r2SCAN with HSE06 band edges predicts that interstitial H in Sc2Mo3O12 (Pbcn) has a zero-phonon line energy E_ZPL for capture of a hole by the defect with charge 0 of 4.16 eV, a lattice reorganization energy λ (h⁺ capture, initial q = 0) of 1.19 eV, a ⟨ħω⟩ (h⁺ capture, initial q = 0) of 91 meV, a lower bound on the Huang–Rhys factor S for hole capture in charge state 0 of 13.1, a classical hole capture barrier from the configuration coordinate diagram (initial charge 0) of 1.84 eV and a luminescence band maximum for radiative capture of a hole by the defect with charge 0 of 2.96 eV.